Computed values

We ran PBE+U on Cs1 Ni1 O8 Si3 (C2) and found that its largest on-site spin moment is 2.160 μ_B.
When NiAs-type CrTe (P63/mmc) (spins ferromagnetic) is calculated with HSE06, the largest on-site spin moment is 3.973 μ_B. Experiment gives CrTe (NiAs type, P63/mmc) an ordered moment of 2.45 μB (for Cr).